Computed values

crystal	symmetry	theory	bare conduction-electron plasma energy Ep [eV]	minimum unscreened plasma energy over polarizations [eV]	energy of the lowest plasmon mode [eV]	fraction of incident sunlight absorbed by an opaque specimen [%]	T_vis of a 10 nm film [%]	width of the hyperbolic frequency range [eV]
Ti3ZnCN	P-3m1	r2SCAN	2.91	1.38	12.94	44	26	0.00